Calculated properties

Calculations on InSb3S6 [R3m, #160] with PBE+D3 (remark: doubtful: it includes the strain energy of another functional's geometry) yield a ΔHf of -0.4 eV/atom.